Computed values

the first transition state of Zr-O bond breaking in the aqueous etching of ZrO2 by H3PO4 (modeled with the Zr(OH)3-OZr(OH)3 cluster) (1 further explicit water, etchant at 1 mol/L, a path on which the metal first binds the new group; at this point: Zr-O forms) was studied in B3LYP-D4/C-PCM, where its d(Zr–O) for the bond to the leaving group equals 1.970 angstrom, its magnitude of the imaginary vibrational frequency equals 91 cm-1, its Zr-O distance (forming bond) equals 3.213 angstrom and its forming bond–leaving group bond angle equals 83 deg.